Calculated properties

binary-encounter-Bethe (BEB) theory on G0W0 levels//ωB97X-D3(BJ) gives gaseous dioxane (name: 1,4-dioxane) (remark: not checked against measurements) a peak position of the electron-impact ionization cross section of 82 eV.